formula & symmetry & system & theory & result \\
\hline
ScFe4Al8 & I4/mmm & (110) surface, ending in 2 Fe over 2 Al and, on the other side, ending in 2 Al over 2 Al and ScFe2 & DFT-r2SCAN & surface energy γ̄ (mean of top and bottom surfaces) 2.05 J/m2; isotropic part of the mean tensile surface stress 1.0 N/m \\
Ge3TeSe2 & P3m1 & (10-10) surface, ending in half a plane of GeSe over GeTe and, on the other side, ending in half a plane of GeSe over GeSe & r2SCAN+rVV10 & surface energy γ̄ (mean of top and bottom surfaces) 0.49 J/m2; isotropic part of the mean tensile surface stress 0.3 N/m \\
Ca3Ir4Si4 & I-43m & (110) surface, ending in Ir over Si and, on the other side, ending in CaIr2Si2 over Ir & DFT-r2SCAN & surface energy γ̄ (mean of top and bottom surfaces) 1.53 J/m2; isotropic part of the mean tensile surface stress 0.8 N/m \\
Heusler Pd2MnAl & Fm-3m & (111) surface, ending in Mn over Pd and, on the other side, ending in Pd over Al & DFT-r2SCAN & surface energy γ̄ (mean of top and bottom surfaces) 1.64 J/m2; isotropic part of the mean tensile surface stress 2.2 N/m \\
Co$_{2}$B (dicobalt boride) & Pnma & (100) surface plane, Co termination above 2 B and, on the other side, Co termination above Co & DFT-r2SCAN & surface energy γ̄ (mean of top and bottom surfaces) 2.60 J/m2; isotropic part of the mean tensile surface stress 4.0 N/m \\
C$_{10}$H$_{12}$FeN$_{6}$O$_{2}$PdS$_{4}$ & P$\bar{1}$ & (110) surface plane, H termination above a half-occupied layer of H, C, H, HO, S and C and, on the other side, H termination above C, H, HN, C, a half-occupied layer of H, C, H, C, HN and C & r2SCAN+rVV10 & surface energy γ̄ (mean of top and bottom surfaces) 0.17 J/m2; energy per unit area to cleave the crystal 21.1 meV/Å²; isotropic part of the mean tensile surface stress 0.1 N/m \\
Cr$_{2}$GeS$_{4}$ & Fd$\bar{3}$m & (100) surface plane, a half-occupied layer of Ge termination above 2 S & DFT-r2SCAN & surface energy γ̄ (mean of top and bottom surfaces) 0.46 J/m2; isotropic part of the mean tensile surface stress 1.9 N/m \\
MoLa$_{2}$O$_{5}$ & P4/m & (100) surface plane, a half-occupied layer of O termination above LaO$_{2}$ and, on the other side, a half-occupied layer of O termination above La & r2SCAN+U & surface energy γ̄ (mean of top and bottom surfaces) 1.15 J/m2; isotropic part of the mean tensile surface stress 0.0 N/m \\
YSc$_{3}$B$_{4}$O$_{12}$ & P$\bar{1}$ & (010) surface plane, 2 O termination above YScB$_{2}$O$_{2}$ and, on the other side, O termination above O and Sc$_{2}$B$_{2}$O$_{2}$ & DFT-r2SCAN & surface energy γ̄ (mean of top and bottom surfaces) 0.93 J/m2; occupied surface-state level above the bulk VBM 0.53 eV; isotropic part of the mean tensile surface stress 1.3 N/m \\
AlZn$_{3}$Pt$_{4}$ & I4/mmm & (101) surface plane, Zn termination above Pt, Zn, Pt and Zn and, on the other side, Pt termination above Al & DFT-r2SCAN & surface energy γ̄ (mean of top and bottom surfaces) 1.85 J/m2; isotropic part of the mean tensile surface stress 3.0 N/m \\
Pb$_{2}$Ti$_{6}$O & P$\bar{3}$m1 & (10$\bar{1}$1) surface plane, a half-occupied layer of Pb termination above Ti and, on the other side, a half-occupied layer of Pb termination above 2 Ti & DFT-r2SCAN & surface energy γ̄ (mean of top and bottom surfaces) 1.63 J/m2; isotropic part of the mean tensile surface stress 1.5 N/m \\
IrCa$_{3}$SrO$_{6}$ & C2 & (110) surface plane, Sr termination above O and, on the other side, O termination above 2 Ca, O and Ca & DFT-r2SCAN & surface energy γ̄ (mean of top and bottom surfaces) 1.21 J/m2; isotropic part of the mean tensile surface stress 1.1 N/m \\
Zn$_{12}$Sc & I4/mmm & (110) surface plane, 2 Zn termination above 2 Zn and 2 Zn and, on the other side, 2 Zn termination above 2 Zn and ScZn$_{2}$ & DFT-r2SCAN & surface energy γ̄ (mean of top and bottom surfaces) 1.29 J/m2; isotropic part of the mean tensile surface stress 1.8 N/m \\
Hf2TlC & P63/mmc & (10-11) surface, ending in Hf over C and, on the other side, ending in Tl over Hf and C & DFT-r2SCAN & surface energy γ̄ (mean of top and bottom surfaces) 1.99 J/m2; isotropic part of the mean tensile surface stress 2.0 N/m \\
Mn2TaAl & Fm-3m & (100) surface, ending in 2 Mn over TaAl and, on the other side, ending in TaAl over 2 Mn & DFT-r2SCAN & surface energy γ̄ (mean of top and bottom surfaces) 2.11 J/m2; isotropic part of the mean tensile surface stress 2.8 N/m \\
LuYO3 & C2 & (21-1) surface, ending in 3 O over 3 O and 3 O and, on the other side, ending in 3 O over 6 O & DFT-r2SCAN & surface energy γ̄ (mean of top and bottom surfaces) 1.11 J/m2; occupied surface-state level above the bulk VBM 0.48 eV; E$_{CBM}$ − E$_{SS}$ (lowest unoccupied surface state) 0.50 eV; isotropic part of the mean tensile surface stress 1.0 N/m \\
YAgHfS4 & Imma & (110) surface, ending in half a plane of Ag over S & DFT-r2SCAN & surface energy γ̄ (mean of top and bottom surfaces) 0.54 J/m2; isotropic part of the mean tensile surface stress 0.2 N/m \\
InCa$_{4}$O$_{5}$ & I4/m & (100) surface plane, CaO termination above CaO and InO & DFT-r2SCAN & surface energy γ̄ (mean of top and bottom surfaces) 0.54 J/m2; isotropic part of the mean tensile surface stress 2.1 N/m \\
Y$_{4}$ON$_{3}$ & Pm$\bar{3}$m & (100) surface plane, Y$_{2}$N$_{2}$ termination above Y$_{2}$ON and, on the other side, Y$_{2}$ON termination above Y$_{2}$N$_{2}$ & DFT-r2SCAN & surface energy γ̄ (mean of top and bottom surfaces) 1.17 J/m2; isotropic part of the mean tensile surface stress 2.5 N/m \\
AgHgAsS3 & Cc & (111) surface, ending in S over Ag and, on the other side, ending in As over AsS & DFT-r2SCAN & surface energy γ̄ (mean of top and bottom surfaces) 0.36 J/m2; isotropic part of the mean tensile surface stress 0.0 N/m \\
Al$_{13}$Mn$_{4}$Si$_{4}$ & F$\bar{4}$3m & (100) surface plane, a half-occupied layer of Al termination above 5 Al, Al, 2 Si, 2 Mn and Al and, on the other side, a half-occupied layer of Al termination above 2 Si, 2 Mn and Al & DFT-r2SCAN & surface energy γ̄ (mean of top and bottom surfaces) 1.45 J/m2; isotropic part of the mean tensile surface stress 1.3 N/m \\
monoclinic Cr$_{3}$S$_{4}$ & - & (001) surface plane, a half-occupied layer of Cr termination above S & DFT-r2SCAN & surface energy γ̄ (mean of top and bottom surfaces) 1.16 J/m2; isotropic part of the mean tensile surface stress 0.6 N/m \\
Sr3Al2P4 & C2/c & (001) surface, ending in half a plane of Sr over AlP & DFT-r2SCAN & surface energy γ̄ (mean of top and bottom surfaces) 0.73 J/m2; occupied surface-state level above the bulk VBM 0.43 eV; isotropic part of the mean tensile surface stress 0.1 N/m \\
NaLa2IrO6 & P21/c & (001) surface, ending in 0.5 O (out of 2 O) over LaO, LaO, 2 O, NaIr, 2 O, LaO, LaO, 2 O and NaIr and, on the other side, ending in 1.5 O (out of 2 O) over NaIr & DFT-r2SCAN & surface energy γ̄ (mean of top and bottom surfaces) 1.25 J/m2; E$_{CBM}$ − E$_{SS}$ (lowest unoccupied surface state) 0.23 eV; isotropic part of the mean tensile surface stress -0.3 N/m \\